At the PBE level, B1 scandium monoarsenide (+1.2% biaxial strain in the (001) plane) shows an electronic DOS in a window of about ±0.2 eV centered on the Fermi energy of 0.136 states/eV per atom, a directionally averaged bare plasma frequency of 2.994 eV, a basal-plane Drude plasma energy ħω_p of 2.963 eV, an ω_p ∥ c of 3.054 eV, a direction-averaged resistivity scaling figure of merit (ρ_0λ) of 40.12 10⁻¹⁶ Ω m² and a resistivity–mean free path product in the basal plane of 40.78 10⁻¹⁶ Ω m².